HSE06 hybrid DFT gives Ru_B in c-boron phosphide (charge +1) (remark: from a small supercell, whose images affect the defect strongly) an on-site force constant of Ru (in any direction) of 27.0 eV/Å².